First-principles data

According to a mean-field microkinetic model on rev-vdW-DF2 (worse than guessing on published processes), thermal ALD of Ru on Ru(0001) from RuOF4, then (CH3)2NNH2 (doses: 10 Pa for 2 s then 100 Pa for 10 s, with 5 s purges) (remark: this model missed its lab check; no growth of Ru, with solid RuO2 favoured; that may be false, as this functional puts deposition too far uphill; not yet steady; the outcome rests on a by-product's vapour pressure, which is very unsure) has a net per-cycle Ru growth at 100 °C of 0.00 atoms/nm².
At the a mean-field microkinetic model on r2SCAN+rVV10//rev-vdW-DF2 (worse than guessing on published processes) level, thermal ALD of RuSi on Ru/Si-terminated CsCl-type RuSi(110) from Ru(acac)2(CO)2, then SiH4 (doses: 10 Pa for 2 s then 100 Pa for 10 s, with 5 s purges, acac: acetylacetonate) (remark: this model missed its lab check; the model has no sink for the precursor's carbon, so any that stays limits growth; saturation is unsure, as dense layers rebuild the surface; no growth of RuSi, with solid SiO2 favoured; that may be false, as this functional puts deposition too far uphill; not yet steady) shows a net per-cycle Ru growth at 400 °C of 0.00 atoms/nm² and a net per-cycle Si growth at 400 °C of 0.0055 atoms/nm².